DFT results

Mo2SiO5 (P-1) by DFT-r2SCAN => mass density 5.58 g cm⁻³, formation energy with respect to competing phases 111 meV/atom, E_coh 5.98 eV/atom
monoclinic O₇RuTi₂ (Cm) by r2SCAN+rVV10 => mass density 4.67 g cm⁻³, formation energy with respect to competing phases 35 meV/atom, E_coh 6.02 eV/atom, density of states at the Fermi level 0.13 per eV per atom
orthorhombic Bi₃Ca₃Rh (Pnma) by DFT-r2SCAN => mass density 6.71 g cm⁻³, formation energy with respect to competing phases 118 meV/atom, E_coh 3.36 eV/atom, density of states at the Fermi level 0.47 per eV per atom
orthorhombic GeInNi (Cmce) by DFT-r2SCAN => mass density 8.19 g cm⁻³, formation energy with respect to competing phases 34 meV/atom, E_coh 3.80 eV/atom, density of states at the Fermi level 0.32 per eV per atom